Within mBEEF, a neutral C vacancy (next to 6 Hf) in Hf2Nb2VC5 (R-3m) (40-atom cell) is found to have a density of states within about 0.4 eV of the Fermi level of 0.369 states/eV per atom.
Within HSE12, a HfPt2Au(110) slab (#123) (12.2 Å thick film) is found to have a computed band gap of 0.00 eV.